Simulation summary

## BaSrFeBiO6 (space group F-43m), at p = 6 GPa
PBEsol results
remark: not the ground state
largest spin moment on one atom: 2.255 μB

## SbFeO3 (space group R3c), under +1.5% shear between [11-20] and [0001]
PBE results
largest spin moment on one atom: 3.683 μB

## LiCrC2O6 (space group R32)
PBEsol results
largest spin moment on one atom: 2.738 μB

## CoNi3Ge2O8 (space group Pmc2_1)
r2SCAN results
largest spin moment on one atom: 2.680 μB